Simulation summary

* ZrMoSi(001) surface in No. 62, 8.2 Å film: MS-B86bl density of states within about 0.2 eV of the Fermi level 0.690 states/eV per atom
* Zr2Sn, thin (100)-oriented layer, about 8 Å thick: PBEsol density of states within about 0.2 eV of the Fermi level 1.306 states/eV per atom
* In3Au4Sb3Bi2 in No. 8, Ge-on-Bi substitution (next to 4 Au and 6 Sb), 1 in 6: PBEsol density of states within about 0.4 eV of the Fermi level 0.373 states/eV per atom
* HfZrCS in R3m, (11-20) surface, 8.4 Å film: HSE06 density of states within about 0.2 eV of the Fermi level 0.273 states/eV per atom
* TaMnCoGa in No. 216: PBEsol Poisson's ratio (Hill average) 0.285, longitudinal speed of sound in a polycrystal 5.727 km/s, transverse speed of sound in a polycrystal 3.140 km/s, elastic Debye temperature 447.3 K
* KDP-type H6AsNO4, C-on-N substitution, 1 in 4: r²SCAN (remark: doubtful: the cell's symmetry or starting geometry may have kept it from a lower structure) mean distance from the doped site to its 4 nearest neighbours 1.085 Å, change in volume per atom 8.541 %
* BeGeN2, thin (110)-oriented layer, about 7 Å thick (on the ordered crystal's own axes): mTASK ionization potential 5.9 eV
* Cs2NaVI6 in No. 164, neutral I vacancy, 30-atom cell: r²SCAN (remark: doubtful) density of states within about 0.4 eV of the Fermi level 0.193 states/eV per atom